[transition-state theory on ωB97M-V//r2SCAN+rVV10] SiOCH model surface of methylated a-SiO2 (2.8 Si-CH3/nm², 1.4 OH/nm²), reaction O-H* + Hf(MeCp)2Me2 → O-Hf(MeCp)Me2* + MeCpH (Hf(MeCp)2Me2 = dimethylbis(methylcyclopentadienyl)hafnium), surface cell area 1.45 nm², p = 10 Pa (remark: r2SCAN+rVV10 missed its lab check on sticking probabilities; one patch of a glass that a learned potential made; the slab may have a lower form; with estimated vibrations): decadic logarithm of the rate coefficient in s⁻¹ for reaction out of the adsorbed state at 250 °C = -1.9
[transition-state theory on HSE06-D3(BJ)//r2SCAN+rVV10] amorphous Si3N4 with 4.3 NH2 and 4.3 NH per nm², reaction [C5H7O2]* + Ru(EtCp)(dmpd) → dmpd* + [C5H7O2]Ru(EtCp) (Ru(EtCp)(dmpd) = (2,4-dimethylpentadienyl)(ethylcyclopentadienyl)ruthenium) at a full inhibitor layer of acetylacetone (enol) (bound by Hacac + NH2* → C5H7O2* + NH3; 3.4 per nm²), less one molecule per cell,, 1.16 nm² cell, gas at 10 Pa (remark: not checked against measurements; crowded by its periodic images; from a constrained structure, not a true saddle; its edge-sharing tetrahedra may be unusually reactive; one patch of a glass that a learned potential made; the slab has a lower form; with estimated vibrations): decadic logarithm of the rate coefficient in s⁻¹ for reaction out of the adsorbed state at 250 °C = -56.3